Calculated properties

MVS run on PtGaSi in P4/nmm, (100) surface, 10.3 Å film (remark: doubtful) finished: density of states N(E) averaged over approximately E_F ± 0.2 eV = 0.370 states/eV per atom
HSE06 hybrid DFT run on Hf4CN3(10-10) surface in P-3m1, #164, slab thickness = 10.9 Å finished: density of states N(E) averaged over approximately E_F ± 0.2 eV = 0.220 states/eV per atom
optPBE-vdW run on PdNi4Cu4 in I4/mmm, (001) surface, 3.5 Å film (remark: doubtful) finished: density of states N(E) averaged over approximately E_F ± 0.2 eV = 0.952 states/eV per atom, spin polarization around the Fermi energy = -52.33 %
vdW-DF-C09 run on potassium manganese telluride KMnTe2 in I-4m2, #119 finished: density of states N(E) averaged over approximately E_F ± 0.2 eV = 0.387 states/eV per atom, Fermi-surface average of v_F = 4.157 10⁵ m/s, spin polarization around the Fermi energy = 99.87 %, maximum spin magnetic moment on a single atom = 4.026 Bohr magnetons
r2SCAN+SOC run on Sr3Au2Ga4 in C2/m, (110) surface, 8.3 Å film finished: density of states N(E) averaged over approximately E_F ± 0.2 eV = 0.575 states/eV per atom
HSE06 hybrid DFT run on ScCoBN in P4/nmm, (100) surface, 4.9 Å film finished: density of states N(E) averaged over approximately E_F ± 0.2 eV = 0.317 states/eV per atom
DFT-LDA run on Sc5SiSe4, (100) film, about 9 Å thick ({310} on the underlying cubic axes), with S for the outermost Se finished: density of states N(E) averaged over approximately E_F ± 0.2 eV = 0.543 states/eV per atom
HSE06 hybrid DFT run on potassium trifluoroargentate(II) (KAgF3) in Pnma, #62, (100) slab, slab thickness = 12.3 Å finished: density of states N(E) averaged over approximately E_F ± 0.2 eV = 0.182 states/eV per atom
sX-LDA run on intermetallic La4AuAg2Ga in R-3m, #166 finished: density of states N(E) averaged over approximately E_F ± 0.2 eV = 0.965 states/eV per atom
mBEEF run on RuCrO4 in Cmmm (remark: doubtful) finished: density of states N(E) averaged over approximately E_F ± 0.2 eV = 0.370 states/eV per atom, spin polarization around the Fermi energy = 50.55 %, maximum spin magnetic moment on a single atom = 2.439 Bohr magnetons
r2SCAN meta-GGA run on intermetallic ZnInSn(110) surface in F-43m, #216, slab thickness = 4.6 Å (remark: doubtful) finished: density of states N(E) averaged over approximately E_F ± 0.2 eV = 0.506 states/eV per atom
DFT-LDA run on IrPt in I41/amd, (001) surface, 7.8 Å film (remark: doubtful) finished: density of states N(E) averaged over approximately E_F ± 0.2 eV = 1.290 states/eV per atom
r2SCAN meta-GGA run on intermetallic VCo3Ni4(100) surface in I4/mmm, #139, slab thickness = 6.9 Å (remark: doubtful) finished: density of states N(E) averaged over approximately E_F ± 0.2 eV = 0.888 states/eV per atom, spin polarization around the Fermi energy = -46.51 %, maximum spin magnetic moment on a single atom = 2.151 Bohr magnetons
DFT (PBEsol) run on intermetallic TiPd2In(10-10) surface in P63/mmc, #194, slab thickness = 7.6 Å finished: density of states N(E) averaged over approximately E_F ± 0.2 eV = 0.719 states/eV per atom
v2-sregTM run on PdNiCu2 in R-3m finished: density of states N(E) averaged over approximately E_F ± 0.2 eV = 0.692 states/eV per atom, Fermi-surface average of v_F = 4.261 10⁵ m/s, spin polarization around the Fermi energy = -23.44 %, maximum spin magnetic moment on a single atom = 0.193 Bohr magnetons
SG4 run on Hf2PtGa2 in C2/m, (001) surface, 8.6 Å film finished: density of states N(E) averaged over approximately E_F ± 0.2 eV = 0.629 states/eV per atom